DFT results

formula & space group & system & functional & remark & maximum eigenvalue of the electron effective mass tensor at the HSE06 level [m_e] \\
\hline
La2Ti2SiO9 & C2/m, No. 12 & - & HSE06 & or more & 50 \\
ScGa2RhO6 & P21/m, No. 11 & carriers: electrons & HSE06 & or more & 50 \\